Y6MnBr10 (space group P-1) was studied in r2SCAN+rVV10, where its maximum integrated spin magnetization within an atomic sphere equals 2.64 μ_B. Gd2Co3Si5 (space group Ibam) was studied in DFT (r2SCAN), where its maximum integrated spin magnetization within an atomic sphere equals 7.03 μ_B and its energy difference E_non-AM − EAM between the most stable non-altermagnetic and altermagnetic orders equals -21 meV per magnetic atom. Within DFT (r2SCAN), AcScIrO6 (space group P312) is found to have a maximum integrated spin magnetization within an atomic sphere of 1.17 μ_B. CaV3O5 (space group P21/m) was studied in r2SCAN+U, where its maximum integrated spin magnetization within an atomic sphere equals 2.00 μ_B and its energy difference E_non-AM − EAM between the most stable non-altermagnetic and altermagnetic orders equals -41 meV per magnetic atom. Within r2SCAN+rVV10, Tl2Ce2US6 (space group C2/m) is found to have a maximum integrated spin magnetization within an atomic sphere of 1.91 μ_B. MoCrIr2 (space group I4/mmm) was studied in DFT (r2SCAN), where its maximum integrated spin magnetization within an atomic sphere equals 2.30 μ_B. BaIr(PO4)2 (space group C2/m) was studied in DFT (r2SCAN), where its maximum integrated spin magnetization within an atomic sphere equals 0.42 μ_B. Within r2SCAN+U, Rb4Fe2O5 (space group C2/c) is found to have a maximum integrated spin magnetization within an atomic sphere of 3.60 μ_B and an energy difference E_non-AM − EAM between the most stable non-altermagnetic and altermagnetic orders of -82 meV per magnetic atom. La5CoGe2 (space group Pnma) was studied in DFT (r2SCAN), where its maximum integrated spin magnetization within an atomic sphere equals 0.32 μ_B. LaTiOsO6 (space group P312) was studied in DFT (r2SCAN), where its maximum integrated spin magnetization within an atomic sphere equals 1.38 μ_B. Within DFT (r2SCAN), CoNiRhIr (space group R3m) is found to have a maximum integrated spin magnetization within an atomic sphere of 2.11 μ_B. MgMnGa4Se8 (space group P-4) was studied in r2SCAN+rVV10, where its maximum integrated spin magnetization within an atomic sphere equals 4.28 μ_B.